Simulation summary

Compound & Space group & Case & Theory & Remark & Result \\
\hline
the reaction CH2C* → CH2* + C* on Mo(110) & - & - & rev-vdW-DF2 & this method missed its lab check & reaction barrier measured from the adsorbed reactant 1.18 eV \\
antipolar orthorhombic Pbca Hf$_{0.5}$Zr$_{0.5}$O$_2$ with an iron cation fraction of 18.8% and a compensating oxygen-vacancy concentration of 4.69% of O sites & - & zero stress, one Hf$_{13}$Zr$_{13}$Fe$_6$O$_{61}$ special quasirandom structure (SQS) & DFT (PBEsol) & not checked against measurements & pseudocubic short-axis length 4.989 Å; intermediate axis length of the pseudocubic unit cell 5.047 Å; longest pseudocubic lattice parameter 5.196 Å \\
AlN(10$\bar{1}$0) terminated by Al–NH$_2$ and N–H groups (one per surface Al and N, respectively) & - & reaction N-H* + BCl3 → N-BCl2* + HCl (first ligand exchange), computational cell spanning 0.93 nm^2 & r²SCAN+rVV10 & this method missed its lab check on barriers; a lower path may exist & E$_{act}$ (adsorbed reactants → TS) 0.22 eV; transition-state energy relative to the separated reactants -1.45 eV; reverse barrier (from an intermediate) 0.22 eV; largest energy rise from any state to any later state along the reaction coordinate, including product desorption 1.26 eV \\
methylated a-SiO$_2$ slab modeling SiOCH, bearing 2.8 Si-CH$_3$ groups and 1.4 OH groups per nm² & - & reaction O-H* + SiMe2(tBu)(NMe2) → O-SiMe2(tBu)* + HNMe2 (SiMe2(tBu)(NMe2) = (tert-butyl)(dimethylamino)dimethylsilane), in-plane cell area 1.45 nm², pressure of the gas 10 Pa & transition-state theory on HSE06-D3(BJ)//r²SCAN+rVV10 & not checked against measurements; one patch of a glass that a learned potential made; the slab may have a lower form & log10 of the desorption rate constant of the gaseous product in s⁻¹ at 250 °C 12.8 \\
clean (100)-oriented TiN surface & - & trimethylgallium adsorbed, 1.16 nm² periodic slab model & r²SCAN+rVV10 & - & Δμ per cell on adsorption (positive for positive end outward) -0.14 e Å; change in work function upon adsorption 0.19 eV; ZPE correction to E$_{ads}$ 0.06 eV; entropy of adsorption in the harmonic approximation at 250 °C and 1 bar -206 J/(mol K) \\
clean (111) facet of Cu & - & tetrakis(tert-butoxo)hafnium adsorbed on a full inhibitor layer of ethanol (bound by EtOH → C2H5O* + ½ H2; 4.7 per nm²), less one molecule per cell,, 1.48 nm² periodic slab model & rev-vdW-DF2//r²SCAN+rVV10 & not checked against measurements & molecular ΔE$_{ads}$ (negative for binding) -0.77 eV \\
Si(100)-(2×1), with one H on each dimer atom & - & reaction AcOH → OAc* + H* (by O-H scission, opening one of the surface's Si-Si bonds; AcOH = acetic acid), 1.18 nm² cell & ωB97M-V//r²SCAN+rVV10 & r2SCAN+rVV10 missed its lab check on barriers & surface reaction barrier starting from the adsorbed state 1.62 eV; transition-state energy relative to the separated reactants 1.19 eV \\
amorphous In-Ga-O with In:Ga = 3:1 & - & O atom (bonded to 4 In; 2.92 Å from the defect) (the higher in coupling of 2 such) at an O vacancy holding two H (charge +2; as one H on metal and a hydroxyl; the missing O was bonded to 3 In; nearest metals In at 1.8 Å, In at 2.2 Å, In at 2.3 Å, In at 3.7 Å and In at 3.7 Å) & r2SCAN meta-GGA & such values missed their lab check; a learned potential made the glass & electric quadrupole coupling constant C_Q of the O-17 nucleus 3.50 MHz; EFG asymmetry parameter η 0.25 \\
clean NiSi(010) surface (indexed in Pnma with b as the shortest axis) & - & Cl atom (bonded to Si of the surface) of adsorbed atomic Cl, surface coverage 0.89 nm⁻² & r²SCAN+rVV10 & the thin slab distorts; the surface is metastable, as it has a lower form & length of the Cl-Si bond to the substrate 2.09 Å; height above the topmost non-hydrogen atom of the adsorbate-free surface 2.1 Å \\
clean (111) facet of Pt & - & reaction [C5H6O2]H* + HfCl4 → [C5H6O2]HfCl3* + HCl at a full inhibitor layer of acetylacetone (enol) (bound by Hacac → C5H7O2* + ½ H2; 2.4 per nm²), 1.67 nm² periodic slab model & r²SCAN+rVV10 & - & transition-state H–Cl distance (reacting atoms) 1.43 Å; transition-state Hf–O distance (reacting atoms) 2.21 Å; transition-state O–H distance (reacting atoms) 1.44 Å; transition-state Hf–Cl distance (reacting atoms) 2.66 Å \\
gas-phase reaction Cu(dmap)2 → CuH(dmap) + CH3N(CH3)CH2C(CH3)O & - & dmap: 1-dimethylamino-2-propoxide & RPBE//PBE0-D3(BJ) & the same calculation in ωB97M-V missed its lab check on main-group barriers & activation enthalpy ΔH‡ at 298 K, one step 121.6 kJ mol⁻¹ \\
Ga in place of one Ir atom in the top plane of the stepped Ir(211) surface & - & - & rev-vdW-DF2 & this method missed its lab check on pure metals & E$_{form}$(Ga_Ir) with respect to GaH$_3$(g) − 3/2 H$_2$(g) and solid Ir -3.44 eV; energy change on moving the impurity to this site from an equivalent site 4.6 Å below the surface -1.80 eV \\
C–I pair (neutral atoms, isolated) & - & lowest-lying state found, unrestricted orbitals & scalar-relativistic r²SCAN & - & difference between the numbers of majority- and minority-spin electrons at 1.8 Å 1; difference between the numbers of majority- and minority-spin electrons at 2 Å 1 \\
B-substituted 4H-SiC (P63mc, dopant concentration 7.6×10²⁰ cm⁻³, 1.56% of Si positions) & - & ordered neutral h-site dopants, 4 C neighbors, undoped-host lattice (r2SCAN), site sym. 3m, w/o SOC & TASK on r²SCAN geometries & the same calculation in HSE06 missed its lab check; another form is close in energy, and other methods may prefer it & hole optical effective mass 1.04 m_0; intraband plasma frequency 0.999 eV \\
amorphous In-Zn-O with In:Zn = 5:1 & - & O atom (bonded to 1 In and 3 Zn; 3.57 Å from the defect) at an O vacancy holding one H (charge +1; as H on metal; the missing O was bonded to 1 In and 2 Zn; nearest metals In at 1.8 Å, Zn at 2.1 Å, Zn at 2.7 Å, In at 3.6 Å and In at 3.6 Å) & r2SCAN meta-GGA & not checked against measurements; a learned potential made the glass; without the cell's charged background, about 0.2 eV higher per unit of positive charge; with the core hole its sign may differ & initial-state chemical shift of the O 1s binding energy from its mean in the defect-free film -0.07 eV; O 1s binding energy shift without final-state effects, relative to the same atom in the absence of the defect 0.21 eV \\
P_Rh at the Σ3 (111)[1$\bar{1}$0] STGB in CsCl-type RhAl & - & 1 solute atom per 0.61 nm² & DFT (PBEsol) & not checked against measurements; the fracture surfaces are metastable & change in ideal work of separation per segregant atom, Rice-Wang thermodynamic model, segregant at its most favourable site on either fracture surface (negative if embrittling) -1.41 eV \\
bulk crystalline HfF$_4$ & C2/c & etch reaction HfF4(s) + 2 CO(g) → HfF4(CO)2(g) & RPBE//r²SCAN+rVV10 & only r2SCAN+rVV10 has a lab check's verdict & ΔE$_{overall}$ per atom removed 0.33 eV \\
pristine AlAs(110) & - & reaction SiH4(g) → SiH3* + H* (dissociative adsorption; SiH3 goes to the As atom and H to the Al atom) at two bonded surface atoms (bare Al and bare As), computational cell spanning 1.36 nm^2 & rev-vdW-DF2//r²SCAN+rVV10 & not checked against measurements & reactant adsorption energy (negative if bound) -0.40 eV; reaction energy ΔE (separated reactants → product) -0.68 eV \\
substitutional N on the O site in amorphous In-Ga-O (In:Ga = 1:1) & - & O site originally coordinated by two Ga at 1.84 and 1.84 Å and one In at 2.18 Å & r2SCAN meta-GGA & a learned potential made the glass; not checked against measurements, and a related check on crystals missed; the RPA puts such levels lower in energy; one site in one model; includes a lasting rearrangement of the glass & transition level ε(1+/1-) measured down from the CBM 0.24 eV \\
gaseous SiCl2(NHtBu) & - & name: (tert-butylamido)dichlorosilicon & ωB97M-V//ωB97X-D3(BJ) & not checked against measurements & IP_vert 7.86 eV; ionization energy (adiabatic) 6.53 eV; vertical EA 1.23 eV; EA (adiabatic) 2.34 eV; vertical detachment energy of the anion 3.25 eV \\
bare Co(0001) & - & ordered monolayer of the amine C4H11N (R-NH2 → RNH2*, R = butyl), 5.44 molecules per nm², 2 per cell & rev-vdW-DF2 & this kind of calculation missed its lab check; such changes were mostly too negative & work function shift ΔΦ on coating -3.20 eV \\
gaseous Mo(SiH3)F5 & - & name: pentafluoro(silyl)molybdenum & ωB97M-V//ωB97X-D3(BJ) & - & positive-ion energy change on relaxing from the neutral's geometry (ion undergoes rearrangement) -4.04 eV; anion relaxation energy (E$_{relaxed}$ − E$_{neutral}$ geometry) -0.72 eV \\
5-atom Rh cluster on the bare RuAl(110) surface & - & without surface reaction & RPBE & the same calculation in r2SCAN+rVV10 missed its lab check; a larger cell may hold a lower, longer shape & energy of the heaped or upright form less the flat-lying form 1.16 eV \\
NH$_2$/NH-terminated amorphous Si$_3$N$_4$ (4.3 NH$_2$/nm², 4.3 NH/nm²) & - & reaction N-H* + Ru(tmm)(CO)3 → N-Ru(CO)3(tmm·H)* (Ru(tmm)(CO)3 = tricarbonyl(trimethylenemethane)ruthenium) at a full inhibitor layer of methanesulfonic acid (bound by MeSO3H + NH2* → CH3SO3* + NH3; 3.4 per nm²), 1.16 nm² periodic slab model & r²SCAN+rVV10 & not checked against measurements; its edge-sharing tetrahedra may be unusually reactive; one patch of a glass that a learned potential made; the slab has a lower form & energy change of reaction from isolated reactants to adsorbed products 0.77 eV \\